DFT results

Crystal; Case; Functional; Remark; log10 of the pre-exponential factor for the reaction from the adsorbed state in s⁻¹ at 250 °C; log10 of the forward rate constant from the adsorbed state (s⁻¹) at 250 °C
amorphous SiO2 surface with an OH density of 4.1 nm⁻²; "reaction [C2H3O2]* + Ta(NMe2)5 → NMe2* + [C2H3O2]Ta(NMe2)4 (Ta(NMe2)5 = pentakis(dimethylamido)tantalum) at a full inhibitor layer of acetic acid (bound by AcOH + OH* → C2H3O2* + H2O; 3.4 per nm²), 1.45 nm² supercell, gas pressure 10 Pa"; transition-state theory on r2SCAN+rVV10; "not checked against measurements; from a constrained structure, not a true saddle; one patch of a glass that a learned potential made; the slab has a lower form; with estimated vibrations"; 13.1; -7.4